CrCo4Al3 (P4/mmm) by MACE-MPA-0 (machine-learned potential) -> incompressibility 179 GPa
tetragonal Hf3Ga2 (P4/mbm, No. 127), on the lattice of Hf3Si2 by PBEsol -> incompressibility 167 GPa
orthorhombic HfRhPb (Pnma, No. 62), on the lattice of HfRhGe by PET-OMAD-S (machine-learned potential) -> incompressibility 286 GPa
tetragonal NdBiSbO4Br (I4/mmm, No. 139) by MACE-MPA-0 (machine-learned potential) -> incompressibility 76 GPa